| Formula | Case | Theory | Restoring force on the SiH group at t = 7.2 fs [eV/Å] | Restoring force on the SiH group at t = 15.06 fs [eV/Å] | Restoring force on the SiH group at t = 25.26 fs [eV/Å] | Restoring force on the SiH group at t = 37.77 fs [eV/Å] | Restoring force on the SiH group at t = 56.36 fs [eV/Å] | Restoring force on the SiH group at t = 79.9 fs [eV/Å] |
|---|---|---|---|---|---|---|---|---|
| Si(111), with one H on each top Si atom | recoil ejection of SiH from the surface, kick along the outward normal to the group SiH as a whole, which has 3 Si-Si bonds to the surface and whose Si lies 1.50 Å below the highest atom, 1.15 nm² cell at 0 K, one trajectory after a recoil of 8.74 eV | r2SCAN molecular dynamics | 3.65 | 5.20 | 4.63 | 1.81 | 1.01 | 0.53 |